One Cl2 molecule in densified a-SiO₂ (in the ring of 10 Si and 10 O forming one cell's limiting constriction, whose centre lies 2.14 Å from the nearest atom of the undistorted network, shortest contact 2.39 Å for Cl···O) was studied in r2SCAN+rVV10 (remark: the glass is a bond-switching model; for the intact gas, which may also react with the glass), where its jump length across the barrier equals 3.1 angstrom, its maximum net host-atom displacement Δr_max for the jump equals 1.1 angstrom, its single-hop migration barrier from the shallower site (coarser settings) equals 0.38 eV and its barrier height of that single hop above the lower of its two minima, at coarser numerical settings equals 1.71 eV.